FePtF6 in R-3 by SevenNet-l3i5 (machine-learned potential) -> bulk modulus 22 GPa
PbZrO3 in P21/m by PET-MAD-S 1.6+D3(BJ) (machine-learned potential) -> bulk modulus 104 GPa [measured: PbZrO3 (Pbam): bulk modulus 102 GPa]
In2BPAs2 in Imm2 by SevenNet-l3i5 (machine-learned potential) -> bulk modulus 38 GPa
TiTa2Mo in F-43m by DFT-r2SCAN -> bulk modulus 191 GPa